Computed values

When Gd4O3N2 (Cm) is calculated with PBE, the largest atomic moment is 6.78 μB, the magnetisation is 0.00 T and the lead of parallel spins over the best other order is -10 meV per magnetic atom.
We ran r2SCAN on intermetallic VPt3 (Pm-3m) and found that its largest atomic moment is 1.69 μB, its magnetisation is 0.27 T, its size of the spin polarisation at Fermi level is 62 % and its lead of parallel spins over the best other order is 41 meV per magnetic atom. Measurements on it find a saturation moment per atom of 0.0253 μB (Cu3Au type, atomically ordered). Measurements on VPt3 (phase not stated) find an ordered moment of 1 μB (for V, 1.7 K, atomically ordered).